Calculated properties

When Ba$_{2}$CuZnAl$_{2}$ (space group #187) is calculated with PET-OMAD-S (machine-learned potential), the elastic constant C44 is 14.58 GPa, the Poisson's ratio (Hill average) is 0.359, the longitudinal speed of sound in a polycrystal is 3.435 km/s, the transverse speed of sound in a polycrystal is 1.609 km/s and the elastic Debye temperature is 177.9 K.
We ran MACE-MPA-0 (machine-learned potential) on MgHgS$_{2}$ (space group #122) and found that its elastic constant C44 is 27.45 GPa, its Poisson's ratio (Hill average) is 0.345, its longitudinal speed of sound in a polycrystal is 3.968 km/s, its transverse speed of sound in a polycrystal is 1.931 km/s and its elastic Debye temperature is 220.7 K.
We ran PET-OMAD-S (machine-learned potential) on BaSr2Te3 (space group P-3m1) and found that its elastic constant C44 is 26.99 GPa, its Poisson's ratio (Hill average) is 0.260, its longitudinal speed of sound in a polycrystal is 3.364 km/s, its transverse speed of sound in a polycrystal is 1.916 km/s and its elastic Debye temperature is 188.8 K.
When TaV$_{2}$C$_{2}$ (space group #166) is calculated with MACE-MPA-0 (machine-learned potential), the elastic constant C44 is 100.2 GPa, the Poisson's ratio (Hill average) is 0.287, the longitudinal speed of sound in a polycrystal is 6.754 km/s, the transverse speed of sound in a polycrystal is 3.691 km/s and the elastic Debye temperature is 551.2 K.